Simulation summary

K2CN2 in C2/m
functional: r²SCAN+rVV10
incompressibility: 37 GPa

InTeSe in P21/c
functional: r²SCAN+rVV10
incompressibility: 21 GPa

Mg4TeSe3 in I-42m
functional: r²SCAN+rVV10
incompressibility: 47 GPa

Rb2Sr3I8 in C2/m
functional: r²SCAN
incompressibility: 10 GPa

rutile-type RhO2
functional: r²SCAN
incompressibility: 256 GPa

Ba3Al2Ge2 in Immm
functional: r²SCAN
incompressibility: 36 GPa

CaMnFeGe2 in I-4m2
functional: r²SCAN
incompressibility: 76 GPa

Mg4Cu in P4/nbm
functional: r²SCAN
incompressibility: 43 GPa

Ti2Zn2In in I4/mmm
functional: r²SCAN
incompressibility: 106 GPa

YI3 in R-3
functional: r²SCAN+rVV10
incompressibility: 12 GPa

α-AgSbS2 in C2/c
functional: r²SCAN+rVV10
incompressibility: 32 GPa

Nb3MoO6 in P1
functional: r²SCAN+U
incompressibility: 221 GPa

Mn3Pt7 in Cmmm
functional: r²SCAN
incompressibility: 213 GPa

Ti6InBi in Pm-3
functional: PBEsol
incompressibility: 119 GPa

MgHgO2 in R-3m
functional: r²SCAN+U
incompressibility: 107 GPa

LiIO4·3H2O in P63mc
functional: r²SCAN+rVV10
incompressibility: 28 GPa

Nb5Ge4 in Pnma
functional: r²SCAN
incompressibility: 178 GPa

modified spinel Co2SiO4
functional: r²SCAN+U
incompressibility: 191 GPa
lab value: Co2SiO4 (spinel, Fd-3m): bulk modulus 206 GPa (pressure derivative assumed 4, static compression XRD)

Zr3As2 in Pnma
functional: r²SCAN
incompressibility: 133 GPa

LiH3As2O7 in P-1
functional: r²SCAN
incompressibility: 17 GPa

rock-salt NbC in Fm-3m
functional: r²SCAN
incompressibility: 313 GPa
lab value: bulk modulus 320 GPa (298 K, isothermal)

orthorhombic ZnSiN2 in Pna21
functional: r²SCAN
incompressibility: 214 GPa

Ba3Pd7B2 in R-3m
functional: r²SCAN
incompressibility: 87 GPa

HfNbC2 in R-3m
functional: r²SCAN
incompressibility: 280 GPa